Calculated properties

Mo3Si in Pm-3n, Nb migration by the interstitial mechanism; r2SCAN; Bader charge of Nb (at the transition state) 0.35 e; magnetic moment of Nb (at the transition state) 0 μB; relaxation volume (at the transition state) 28.1 Å³; shortest Nb-Mo distance (at the transition state) 2.19 Å; shortest Nb-Si distance (at the transition state) 2.49 Å
interstitially incorporated Nb in amorphous Ru50Ti50, relaxed from the largest voids, mean over sites; r2SCAN (remark: a learned potential made the glass); Bader charge of Nb (at rest) 0.61 e; Bader volume of Nb (at rest) 16.2 Å³; magnetic moment of Nb (at rest) 0 μB; distance from Nb to its nearest atom (at rest) 2.47 Å
Pd2Si in P-62m, Nb migration by the interstitial mechanism; r2SCAN; Bader charge of Nb (in the lowest state) 1.22 e; magnetic moment of Nb (in the lowest state) 0 μB; relaxation volume (in the lowest state) 21.0 Å³; shortest Nb-Pd distance (in the lowest state) 2.53 Å; shortest Nb-Si distance (in the lowest state) 2.57 Å
one Nb atom on suspended single-layer 1T-TiS2 with a closest-spaced pair of V_S, one per face, where it lands; r2SCAN+rVV10; Bader charge of Nb 1.02 e; shortest Nb-S distance 2.35 Å; shortest Nb-Ti distance 2.63 Å
W2C in P-31m, added Nb atom, having taken the site of one W, which it pushed off; r2SCAN; Bader charge of Nb 1.36 e; magnetic moment of Nb 0 μB; relaxation volume 18.9 Å³; shortest Nb-C distance 2.15 Å; shortest Nb-W distance 2.75 Å
interstitially incorporated Nb in amorphous TaC, relaxed from the largest voids, mean over sites; r2SCAN (remark: a learned potential made the glass); Bader charge of Nb (at the easiest hop's saddle) 1.26 e; Bader volume of Nb (at the easiest hop's saddle) 14.0 Å³; magnetic moment of Nb (at the easiest hop's saddle) 0 μB; distance from Nb to its nearest atom (at the easiest hop's saddle) 2.08 Å
TiSi2 in Fddd, additional atom of niobium, having taken the site of one Ti, which it pushed off; r2SCAN; Bader charge of Nb 0.87 e; magnetic moment of Nb 0 μB; relaxation volume 24.4 Å³; shortest Nb-Si distance 2.57 Å; shortest Nb-Ti distance 3.19 Å
RhSi in Pnma, vacancy-mediated migration of niobium, on Rh's site, paired with a vacancy of Rh, axes b < a < c; r2SCAN; Bader charge of Nb (in the lowest state) 1.12 e; magnetic moment of Nb (in the lowest state) 0 μB; relaxation volume (in the lowest state) 2.3 Å³; shortest Nb-Si distance (in the lowest state) 2.50 Å; shortest Nb-Rh distance (in the lowest state) 2.68 Å
trimethylsilylated α-cristobalite SiO2(101) (2.4 OSiMe3/nm², 2.4 OH/nm²), Nb atom (bonded to 5 Cl, and to O of the surface) of intact adsorbed NbCl5, coverage 0.61 per nm²; r2SCAN on r2SCAN+rVV10 geometries (remark: one of several forms of this termination; less sure, as electrons probably drifted into a level that the hole pulls down); Bader charge of Nb (with the core hole, counting its charge) 2.14 e; adsorbate's gain of Bader electrons with the core hole (which overstates the charge transfer) 0.33
Mo2C in Pbcn, vacancy-mediated migration of niobium, on Mo's site, paired with a vacancy of Mo, axes a < c < b; r2SCAN; Bader charge of Nb (at the transition state) 1.33 e; magnetic moment of Nb (at the transition state) 0 μB; relaxation volume (at the transition state) -0.5 Å³; shortest Nb-C distance (at the transition state) 2.12 Å
ScAl in Pm-3m, vacancy-mediated migration of niobium, on Sc's site, paired with a vacancy of Sc; r2SCAN; Bader charge of Nb (in the lowest state) -0.26 e; magnetic moment of Nb (in the lowest state) 0 μB; relaxation volume (in the lowest state) -17.0 Å³; shortest Nb-Al distance (in the lowest state) 2.83 Å; shortest Nb-Sc distance (in the lowest state) 3.26 Å